DFT results

At the HSE06 level, a carbon–nitrogen defect pair (C_Si–N_C) in beta-carborundum (3C polytype, charge 0, spin 1/2, about C3v symmetry, nucleus: C with 4 Si at 1.88 to 1.89 Å, 5.12 Å from the atom with the most spin) shows an A_iso(¹³C) of 9.56 MHz, a ¹³C anisotropic hyperfine parameter b (A∥ = a + 2b) of 0.12 MHz, a spin-up minus spin-down electron count in the atom's Voronoi cell of 0.002 electrons, a site-projected net spin of s character (PAW sphere) of 0.001 electrons and a local p-channel spin population (PAW-sphere projection) of 0.001 electrons.

At the DD-PBE0 on HSE06 geometries level, Ag on C's site in C (Fd-3m) (charge -2, spin 1/2, about Cs symmetry, nucleus: C with 4 C at 1.52 to 1.55 Å, 2.32 Å from the atom with the most spin, mean of 2 alike) shows an A_iso(¹³C) of 33.2 MHz, a ¹³C anisotropic hyperfine parameter b (A∥ = a + 2b) of 3.20 MHz and a spin-up minus spin-down electron count in the atom's Voronoi cell of 0.027 electrons.